Calculated properties

[r²SCAN+rVV10] Cs2AgVTeS3 [Cc]: density = 4.19 g/cm³, energy above competing phases = 48 meV/atom, cohesive energy = 3.73 eV/atom
[r2SCAN] tetragonal V6WRu(211) slab [I4/mmm]: work function = 3.85 eV
[r²SCAN+rVV10] Li2Al2GeTe6 [I-42d]: volume = 30.4 Å³/atom
[r2SCAN] TmTi30C31 [R-3]: density = 5.15 g/cm³, energy above competing phases = 26 meV/atom, states at Fermi level = 0.13 per eV per atom
[r2SCAN] hexagonal Co3Ru [P-6m2]: net magnetic moment = 0.00 μB/atom
[r2SCAN] Fe4BSb2 [I4/mcm]: mean surface energy of the equilibrium shape = 0.46 J/m², share of the equilibrium shape on its main form of face = 83 %, flatness of the equilibrium shape = 1, elongation of the equilibrium shape = 2.69, sphericity of the equilibrium shape = 0.74, formation energy of a 5 nm particle = 0.095 eV per atom
[r²SCAN+rVV10] Ir4Si3As2Te3 [C2]: bulk modulus = 154 GPa
[TASK] rhombohedral MgPtAl2O6 [R3]: calculated excess of the least direct gap over the band gap in TASK = 0.06 eV
[r2SCAN] Ti2BO [Cmcm], (010) surface: surface energy = 1.02 J/m2
[r2SCAN] LaPd3Si2 [Imma]: largest atomic moment = 0.10 μB, magnetisation = 0.03 T, size of the spin polarisation at Fermi level = 1 %, lead of parallel spins over the best other order = 10 meV per magnetic atom
[r2SCAN] tetragonal SmNi4Sb2 [I4/mcm]: bulk modulus = 141 GPa
[r2SCAN] monoclinic ThCo3 [P2_1/m]: largest atomic moment = 1.81 μB, magnetisation = 0.00 T, size of the spin polarisation at Fermi level = 0.00 %, lead of parallel spins over the best other order = -27 meV per magnetic atom
[r²SCAN+rVV10] cubic CsAg(100) slab [Fm-3m]: semilocal electron affinity = 2.45 eV, semilocal ionisation energy = 3.52 eV
[r2SCAN] orthorhombic Ta2N3 [Cmcm]: formation energy = -1.19 eV/atom
[r²SCAN+rVV10] monoclinic KGe3As3 [C2/m]: mean surface energy of the equilibrium shape = 0.36 J/m², share of the equilibrium shape on its main form of face = 27 %, flatness of the equilibrium shape = 1.24, elongation of the equilibrium shape = 1.99, sphericity of the equilibrium shape = 0.83, formation energy of a 5 nm particle = -0.144 eV per atom
[r²SCAN+rVV10] Mg2HgSe2 [P3c1]: formation energy = -1.05 eV/atom
[r2SCAN] monoclinic La2Gd4O9 [C2/m]: shear modulus = 46 GPa, Young's modulus = 124 GPa
[r2SCAN] hexagonal CsZr9O6N6 [P-62m]: bulk modulus = 88 GPa
[r2SCAN] Sm4RhSn4 [Pnma]: bulk modulus = 69 GPa
[r2SCAN] monoclinic LiAcMgN2 [P2/m]: calculated least direct gap = 1.79 eV
[r2SCAN] orthorhombic BaZn2As2: net magnetic moment = 0.00 μB/atom
[r2SCAN] L21 Co2ZrAl(331) slab: surface energy = 2.43 J/m2
[r²SCAN+rVV10] orthorhombic TaVO2F6 [Amm2]: net magnetic moment = 0.00 μB/atom
[HSE06] orthorhombic Li2Ga2TiGeO8 [P222_1]: calculated least direct gap = 4.83 eV, calculated band gap with spin-orbit coupling = 4.79 eV